According to r2SCAN with HSE06 band edges, Sb vacancy in Na3SbO3 (space group I-43m) (remark: further charges may be stable) has an E(2-/3-) - E_VBM of 3.32 eV and an E_CBM - E(2-/3-) of 0.76 eV.
At the HSE06 level, V_Te in Cd3TeS2 (space group #43) (remark: further charges may be stable) shows an E(2+/0) - E_VBM of 1.10 eV and an E_CBM - E(2+/0) of 0.57 eV.
At the PBE0 level, the (H_i + Hf_Al) complex in AlN shows an E(2+/0) - E_VBM of 2.76 eV and an E(0/-) - E_VBM of 5.83 eV.
According to HSE06, Nb_W in ordered W0.5Mo0.5SeS (space group #187) has an E(0/-) - E_VBM of 0.09 eV and an E_CBM - E(0/-) of 1.17 eV.
At the r2SCAN with HSE06 band edges level, F_S in RuPS (space group #14) shows an E(+/0) - E_VBM of 0.61 eV, an E_CBM - E(+/0) of 0.62 eV, an E(0/-) - E_VBM of 0.94 eV and an E_CBM - E(0/-) of 0.29 eV.
At the r2SCAN level, the (C_O + C_O) complex in monoclinic HfO2 (remark: a level of C_O–C_O may be missing) shows an E(2+/+) - E_VBM of 2.76 eV, an E(+/0) - E_VBM of 3.00 eV, an E(0/-) - E_VBM of 3.30 eV, an E(-/2-) - E_VBM of 3.50 eV and an E(2-/4-) - E_VBM of 3.93 eV.
At the HSE06 level, the (Si_Al + N_O) complex in corundum (Al2O3) shows an E(3+/2+) - E_VBM of 0.61 eV, an E_CBM - E(3+/2+) of 7.49 eV, an E(2+/+) - E_VBM of 0.81 eV, an E_CBM - E(2+/+) of 7.29 eV, an E(+/0) - E_VBM of 2.24 eV and an E_CBM - E(+/0) of 5.86 eV.
At the HSE06 level, P on In's site in InAlP2 (space group I-42d) shows an E(2+/+) - E_VBM of 1.02 eV, an E_CBM - E(2+/+) of 1.34 eV, an E(+/0) - E_VBM of 1.33 eV, an E_CBM - E(+/0) of 1.03 eV, an E(0/-) - E_VBM of 2.00 eV and an E_CBM - E(0/-) of 0.35 eV.
According to HSE06, F on O's site in BaCa(CO3)2 (space group P21/m) (site 2e at 0.64 0.25 0.51) (remark: further charges may be stable) has an E(+/-) - E_VBM of 3.57 eV and an E_CBM - E(+/-) of 3.16 eV.
According to r2SCAN with HSE06 band edges, Li_Cd in Cu2CdGeSe3S (space group #8) has an E(0/-) - E_VBM of 0.04 eV and an E_CBM - E(0/-) of 0.98 eV.
At the r2SCAN with HSE06 band edges level, Li_Be in Cu2BeSnSe4 (space group #82) shows an E(0/-) - E_VBM of 0.09 eV and an E_CBM - E(0/-) of 1.11 eV.
According to HSE06, S on Zn's site in ZnAl2S4 (space group Fd-3m) has an E(-/2-) - E_VBM of 2.44 eV and an E_CBM - E(-/2-) of 0.99 eV.
At the r2SCAN with HSE06 band edges level, V_Ta in AlTaO4 (space group #12) shows an E(2+/+) - E_VBM of 0.96 eV, an E_CBM - E(2+/+) of 4.79 eV, an E(+/0) - E_VBM of 1.28 eV, an E_CBM - E(+/0) of 4.46 eV, an E(0/-) - E_VBM of 1.88 eV and an E_CBM - E(0/-) of 3.86 eV.
According to r2SCAN with HSE06 band edges, V_Zn in wurtzite ZnS (space group #186) (remark: further charges may be stable) has an E(-/2-) - E_VBM of 1.22 eV and an E_CBM - E(-/2-) of 2.22 eV.
At the r2SCAN level, La on Ca's site next to O on F's site in CaF2 (space group Fm-3m) (remark: the host may rearrange around La_Ca–O_F(+2)) shows an E(2+/+) - E_VBM of 0.48 eV.
According to HSE06, O_Se in cristobalite-like GeSe2 (space group #122) has an E(0/2-) - E_VBM of 2.37 eV and an E_CBM - E(0/2-) of 0.10 eV.